AgSbTe (C2/m) by r²SCAN+rVV10 -> mean Ag Bader volume 21.1 Å³, mean Sb Bader volume 27.0 Å³, mean Te Bader volume 31.8 Å³
NaH3S (Pmc2_1) by r²SCAN+rVV10 -> average Bader charge of Na 0.87 e, average Bader charge of H -0.03 e, average Bader charge of S -0.77 e
C4H20B6N2O14 (P-1) by r²SCAN+rVV10 -> electron effective mass 0.72 m_0
CH6Br3MnP (P1) by r²SCAN+rVV10 -> enthalpy of formation -0.50 eV atom⁻¹
HfK4Sb2F14 (P-1) by r²SCAN -> calculated band gap 5.40 eV
Mg3In12Sn (P4/mmm) by r²SCAN -> enthalpy of formation -0.03 eV atom⁻¹
V4C2SbS (P-6m2) by r²SCAN -> mean V Bader volume 8.9 Å³, mean C Bader volume 11.5 Å³, mean Sb Bader volume 23.4 Å³, mean S Bader volume 17.3 Å³
Pd2Co2TiHf2As4 (Pm) by r²SCAN -> net spin moment 0.13 Bohr magnetons per atom